At the r2SCAN ΔSCF on r2SCAN+rVV10 geometries level, a Xe atom (bonded to Cu of the surface) of reacted XeF2 (split into Xe (on Cu) and 2 × F (on Cu)) on clean Cu(100) surface (coverage 0.99 per nm²) (remark: its lab check passed, but had no case like this; other products may be lower) shows a core-level Xe 3d5/2 binding energy (from the Fermi level, calibrated to one measured line) of 670.17 eV.

At the r2SCAN ΔSCF on r2SCAN+rVV10 geometries level, a Xe atom (no bond to the surface) of reacted XeF2 (split into Xe (with no bond to the surface), F (on Ge and Si) and F (on Si)) on Cl/Si<sub>0.5</sub>Ge<sub>0.5</sub>(100)-(2×1) with two Cl per dimer, one on each atom (coverage 0.82 per nm²) (remark: its lab check passed, but had no case like this; one random arrangement of the alloy; other products may be lower) shows a core-level Xe 3d5/2 binding energy (from the vacuum level of the adsorbate-free surface, calibrated to one measured line) of 675.38 eV.